When Y3LaSi6N8O6 (Cm) is calculated with MACE-MPA-0 (machine-learned potential), the Voigt–Reuss–Hill shear modulus is 89.81 GPa, the Hill-averaged Young's modulus is 228.0 GPa, the νH is 0.270, the polycrystalline P-wave velocity is 8.028 km s⁻¹, the vt (polycrystal) is 4.510 km s⁻¹ and the Debye temperature from elastic constants is 648.0 K.
When ordered LiTa0.5Nb0.5O3 (C2) is calculated with SevenNet-l3i5+D3(BJ) (machine-learned potential), the frequency of the lowest Γ-point optical mode (negative values denote imaginary frequencies) is 35.45 1/cm.
When Fe5Mn3 (Cmm2) is calculated with GGA-PBEsol, the average DOS within approximately ±0.2 eV of the Fermi level is 1.282 states/eV per atom, the near-EF spin polarization is 44.86 % and the largest single-site spin moment (m_max) is 2.176 μB.
We ran GGA-PBE on Ti3SrPb2O9 (Amm2) (remark: doubtful: it includes the strain energy of another functional's geometry) and found that its formation energy per atom is -2.55 eV atom⁻¹.
When CrKF4 (Fd-3m) is calculated with r²SCAN, the magnetic moment is 0.50 μB/atom.
We ran HSE06@PBE on antiperovskite Li3OF and found that its calculated energy gap is 6.61 eV.
We ran GGA-PBEsol on ZnSiN2 (R3m) (at 10 GPa) (remark: doubtful) and found that its effective mass of electrons is 0.45 m_e.
When Fe2Pt3Ni3 (Cmmm) (+1.5% uniaxial strain along [010]) is calculated with GGA-PBE, the average DOS within approximately ±0.2 eV of the Fermi level is 0.836 states/eV per atom, the near-EF spin polarization is -56.08 %, the largest single-site spin moment (m_max) is 3.117 μB, the energy relative to the unstrained structure is 1.679 meV/atom and the σ (uniaxial, tension positive) is 2.794 GPa.